With hybrid DFT (HSE06), we obtain for Ga on Zr's site next to N on O's site in monoclinic ZrO2 (P21/c) (charge +3, spin 1/2, on the O site with 3 Zr at a mean 2.09 Å, about C1 symmetry, nucleus: Zr with 6 O at 2.00 to 2.29 Å and 1 N at 2.79 Å, 2.79 Å from the atom with the most spin) (remark: the isotropic part is numerically unsure by about 3 MHz; the isotropic part lacks core polarization) an A(⁹¹Zr) principal value (smallest in magnitude) of 2.69 MHz, an A(⁹¹Zr) principal value (middle in magnitude) of 8.44 MHz and a ⁹¹Zr principal hyperfine coupling constant of largest magnitude of 9.64 MHz.